DFT results

According to DFT-PBEsol, Al3CuAg (space group P2/m) (+1% strain along the [100] axis, no transverse cell relaxation) has a mean density of states in a window of roughly ±0.2 eV centred on E_F of 0.274 states/eV per atom, a strain energy E_s of 0.841 meV atom⁻¹ and an applied uniaxial stress (σ > 0 for tension) of 1.583 GPa.